According to OFR2, trigonal Al6NP4As (P3m1) has a computed VBM–CBM gap of 0.38 eV. At the DD-r2SCANH level, monoclinic ordered AgGaS0.5Se1.5 (C2) (-0.8% isotropic strain within the (001) plane) shows a computed direct band gap of 1.828 eV.